{"compound": "amorphous SiO₂ surface with OH at an areal density of 4.1 nm⁻²", "system": "C atom (in C6H20AlN3; bonded to 3 H and N; C-N 1.45 Å; one of 2 alike) of reacted Al(NMe2)3 (turned into C6H20AlN3 (with H2 from the slab, on O)), surface concentration Γ = 0.69 nm⁻²", "method": "r2SCAN+rVV10", "remark": "one small patch, and a learned potential made the glass; the surface is metastable, as it has a lower form; other products may be lower", "shortest C-H bond distance [Å]": 1.09, "largest bonded C–H distance [Å]": 1.10, "Δz above the uppermost heavy atom of the adsorbate-free surface [Å]": 1.8}
{"compound": "clean Ru(0001)", "system": "C atom (in CH3; bonded to 3 H, and to 3 Ru of the surface) of the adsorbed product of the step InMe3 → InMe2* + Me*, surface concentration Γ = 0.99 nm⁻²", "method": "r2SCAN+rVV10", "remark": "the product may have lower forms", "shortest C-H bond distance [Å]": 1.11, "largest bonded C–H distance [Å]": 1.12, "distance from C to the nearest surface Ru atom [Å]": 2.28, "max. C-Ru bond length (adsorbate-substrate) [Å]": 2.30, "Δz above the uppermost heavy atom of the adsorbate-free surface [Å]": 1.7}
{"compound": "bare monoclinic HfO2(001)", "system": "C atom (bonded to 3 H and O) of intact adsorbed MeOH, coverage 0.95 per nm²", "method": "r2SCAN+rVV10", "remark": "the surface is metastable, as it has a lower form; at best metastable, as a reacted form is lower", "shortest C-H bond distance [Å]": 1.08, "largest bonded C–H distance [Å]": 1.09, "d(C–O) [Å]": 1.45, "Δz above the uppermost heavy atom of the adsorbate-free surface [Å]": 1.9}
{"compound": "bare α-Al2O3(0001)", "system": "C atom (in CH3; bonded to 3 H, and to Al of the surface) of reacted SiMe3(OMe) (split into C3H9OSi (on Al and O) and CH3 (on Al)), coverage 0.73 per nm²", "method": "r2SCAN+rVV10", "remark": "other products may be lower", "shortest C-H bond distance [Å]": 1.09, "largest bonded C–H distance [Å]": 1.10, "interatomic distance of the C-Al bond (adsorbate to substrate) [Å]": 1.97, "Δz above the uppermost heavy atom of the adsorbate-free surface [Å]": 2.6}
{"compound": "bare amorphous InGaZnO4", "system": "C atom (in C8H24N4Ta; bonded to 3 H and N; one of 8 alike) of the adsorbed product of the step Ta(NMe2)5 → Ta(NMe2)4* + NMe2*, coverage 0.86 per nm²", "method": "r2SCAN+rVV10", "remark": "one small patch, and a learned potential made the glass; the product may have lower forms", "shortest C-H bond distance [Å]": 1.09, "largest bonded C–H distance [Å]": 1.10, "d(C–N) [Å]": 1.48, "Δz above the uppermost heavy atom of the adsorbate-free surface [Å]": -0.3}
{"compound": "Mo(110)-(2×1) with 0.5 ML of O in threefold hollow sites", "system": "C atom (bonded to 2 H, C and Al, and to Mo of the surface) of intact adsorbed AlEt3, surface concentration Γ = 0.89 nm⁻²", "method": "r2SCAN+rVV10", "remark": "at best metastable, as a reacted form is lower", "shortest C-H bond distance [Å]": 1.10, "largest bonded C–H distance [Å]": 1.14, "interatomic distance between bonded C atoms [Å]": 1.53, "d(C–Al) [Å]": 2.06, "interatomic distance of the C-Mo bond (adsorbate to substrate) [Å]": 2.57, "Δz above the uppermost heavy atom of the adsorbate-free surface [Å]": 1.5}
{"compound": "clean Rh(111)", "system": "C atom (in CH3; bonded to 3 H, and to 3 Rh of the surface; one of 2 alike) of reacted InMe3 (split into CH3In (on Rh) and 2 × CH3 (on Rh)), surface concentration Γ = 1.01 nm⁻²", "method": "r2SCAN+rVV10", "remark": "other products may be lower", "shortest C-H bond distance [Å]": 1.11, "largest bonded C–H distance [Å]": 1.12, "distance from C to the nearest surface Rh atom [Å]": 2.23, "max. C-Rh bond length (adsorbate-substrate) [Å]": 2.27, "Δz above the uppermost heavy atom of the adsorbate-free surface [Å]": 1.7}
{"compound": "β-Si3N4(0001) with 6.0 NH2 and 6.0 NH per nm²", "system": "C atom (in C9H24HfN3; bonded to 3 H and N; C-N 1.46 Å; one of 2 alike) of the adsorbed product of the step N-H* + Hf(NEtMe)4 → N-Hf(NEtMe)3* + HNEtMe, coverage 0.67 per nm²", "method": "r2SCAN+rVV10", "remark": "the product may have lower forms", "shortest C-H bond distance [Å]": 1.09, "largest bonded C–H distance [Å]": 1.10, "Δz above the uppermost heavy atom of the adsorbate-free surface [Å]": 3.1}